DFT results

Compound; System; Method; Remark; Result
alpha-quartz SiO2; C_Si–S_O center, charge 0, C1 symmetry, local vibrational mode: the highest of 3, in a phonon gap; RPBE at r²SCAN's lattice; its lab check passed, but had no case like this; harmonic vibrational wavenumber 950 cm^-1
Si(001)-(2×1):H surface; "band of the Si-H stretch of SiH2 bonded to two Si (the lower in wavenumber of 2 such; one mode per cell) at the reacting site before the step H* + H* → H2(g) (with one atom from each of two neighbouring top atoms that aren't dimerised (SiH-H and GeH-H); each site atom also has an outer H), cell covering 2.4 square nanometres"; GGA-PBEsol; -; ω_harm 2082 cm^-1